{"compound": "TaWMo4Al2 (11-20) surface", "space_group": "#166", "system": "6.6 Å thick film", "method": "HSE06 hybrid DFT", "remark": "doubtful: it includes the strain energy of another functional's geometry", "surface energy [J m⁻²]": 2.54}
{"compound": "LaNi4Si2 (1 0 1) surface", "space_group": "#140", "system": "7.7 Å thick film", "method": "HSE06 hybrid DFT", "remark": "doubtful: it includes the strain energy of another functional's geometry", "surface energy [J m⁻²]": 1.62}
{"compound": "Hf3Ti2N5 (1 1 0) surface", "space_group": "#139", "system": "8.8 Å thick film", "method": "r2SCAN meta-GGA", "surface energy [J m⁻²]": 1.59}
{"compound": "Mg5Cu (10-10) surface", "space_group": "#189", "system": "18.4 Å thick film", "method": "EAM (force field)", "surface energy [J m⁻²]": 0.49}
{"compound": "LaPt (1 1 0) surface", "space_group": "#225", "system": "16.8 Å thick film", "method": "WC", "remark": "doubtful: it includes the strain energy of another functional's geometry", "surface energy [J m⁻²]": 1.12}
{"compound": "TiNb2Ru3 (11-20) surface", "space_group": "#164", "system": "4.4 Å thick film", "method": "HSE12", "remark": "doubtful: it includes the strain energy of another functional's geometry", "surface energy [J m⁻²]": 2.29}
{"compound": "NbW (0 0 1) surface", "space_group": "#129", "system": "12.9 Å thick film", "method": "r²SCAN+SOC", "surface energy [J m⁻²]": 3.01}
{"compound": "Ru4PdSi5", "space_group": "P4/mmm", "system": "(110) surface, 8.2 Å film", "method": "r2SCAN meta-GGA", "surface energy [J m⁻²]": 1.38}
{"compound": "TaPt2 (0 0 1) surface", "space_group": "#63", "system": "4.7 Å thick film", "method": "r2SCAN meta-GGA", "surface energy [J m⁻²]": 1.90}
{"compound": "SrPt2As2 (0 1 0) surface", "space_group": "#14", "system": "6.7 Å thick film", "method": "HSE06 hybrid DFT", "remark": "doubtful: it includes the strain energy of another functional's geometry", "surface energy [J m⁻²]": 0.73}
{"compound": "Ta5Ru6Pt", "space_group": "Immm", "system": "(001) surface, 6.3 Å film", "method": "HSE06 hybrid DFT", "remark": "doubtful: it includes the strain energy of another functional's geometry", "surface energy [J m⁻²]": 3.12}
{"compound": "Ir5Pt", "space_group": "Cmmm", "system": "(010) surface, 11.6 Å film", "method": "DFT (PBEsol)", "surface energy [J m⁻²]": 3.51}